Simulation summary

ilmenite-type CuVO$_3$ (R$\bar{3}$), $\mathrm{Cd_{V}}$, 1 of 8 replaced
functional: r2SCAN
total magnetic moment per cell: 3 Bohr magnetons
maximum atom-resolved spin moment: 0.483 Bohr magnetons

K$_2$AgAs (Cmcm), $\mathrm{Mn_{Ag}}$, Mn doping level: 25%
functional: PBEsol
total magnetic moment per cell: 4 Bohr magnetons
maximum atom-resolved spin moment: 3.685 Bohr magnetons

Hg$_5$O$_4$Br$_2$ (Ibam), neutral $\mathrm{Br_{Hg}}$ (site 3 of 3), supercell of 44 atoms
functional: r2SCAN
total magnetic moment per cell: 1 Bohr magnetons
maximum atom-resolved spin moment: 0.316 Bohr magnetons

tetragonal WO$_3$ (P4/ncc), $\mathrm{Ru_{W}}$, 1 of 8 replaced
functional: WC
remark: doubtful: the moment doesn't fit the electron count, so bands are partly filled on this k-mesh
total magnetic moment per cell: 1.775 Bohr magnetons
maximum atom-resolved spin moment: 0.832 Bohr magnetons

Mg$_2$Co$_3$CuO$_8$ (R3m), neutral $\mathrm{Cu_{Mg}}$ (4-fold site), supercell of 28 atoms
functional: PBEsol+SOC
total magnetic moment per cell: 4.992 Bohr magnetons
maximum atom-resolved spin moment: 0.446 Bohr magnetons
largest magnitude of the atomic orbital moment μ$_L$: 0.038 Bohr magnetons

Ga4Al4N7P (Cm), neutral N vacancy (site 7 of 7), 32-atom cell
functional: rMS-RPBEl
total magnetic moment per cell: 0.936 Bohr magnetons
maximum atom-resolved spin moment: 0.092 Bohr magnetons

AuCoO$_2$ (P6$_3$/mmc), $\mathrm{Zn_{Co}}$, 1 of 8 replaced
functional: PBEsol
remark: doubtful: the moment doesn't fit the electron count, so bands are partly filled on this k-mesh
total magnetic moment per cell: 0.746 Bohr magnetons
maximum atom-resolved spin moment: 0.072 Bohr magnetons

HfTi$_2$GeO$_8$ (Immm), $\mathrm{P_{O}}$ (next to 1 Hf and 2 Ti), 1 of 32 replaced
functional: r2SCAN
total magnetic moment per cell: 1 Bohr magnetons
maximum atom-resolved spin moment: 0.489 Bohr magnetons

CuSiO3 (Pmma), B substituting for Cu, 1 in 8
functional: r²SCAN+D3(BJ)
remark: not the ground state
total magnetic moment per cell: 6 Bohr magnetons
maximum atom-resolved spin moment: 0.709 Bohr magnetons

cubic Mg$_2$Si, $\mathrm{W_{Mg}}$, 1 of 32 replaced
functional: r2SCAN
remark: doubtful: the moment doesn't fit the electron count, so bands are partly filled on this k-mesh
total magnetic moment per cell: 3.783 Bohr magnetons
maximum atom-resolved spin moment: 1.619 Bohr magnetons

β-Al2TiO5 (Cmcm), Ru substituting for Ti, 25% Ru
functional: r2SCAN
total magnetic moment per cell: 2 Bohr magnetons

CrCuAl$_2$ (P4/mmm), $\mathrm{Mn_{Cr}}$, 1 of 8 replaced
functional: r2SCAN
remark: doubtful
total magnetic moment per cell: 21.85 Bohr magnetons

Rb$_4$Au$_2$SbBi (Amm2), $\mathrm{Cd_{Au}}$, 1 of 8 replaced
functional: PBEsol
remark: doubtful
total magnetic moment per cell: 0.250 Bohr magnetons
maximum atom-resolved spin moment: 0.025 Bohr magnetons

CsRbTe (F-43m), neutral Cs vacancy, 24-atom cell
functional: LDA
total magnetic moment per cell: 0.998 Bohr magnetons
maximum atom-resolved spin moment: 0.068 Bohr magnetons

beta-InSe, $\mathrm{Be_{Se}}$, 1 of 16 replaced
functional: rVV10
remark: doubtful
total magnetic moment per cell: 0.218 Bohr magnetons
maximum atom-resolved spin moment: 0.052 Bohr magnetons

SrZnOTe (P21), In substituting for Zn, 1 in 8
functional: r2SCAN
total magnetic moment per cell: 1 Bohr magnetons
maximum atom-resolved spin moment: 0.142 Bohr magnetons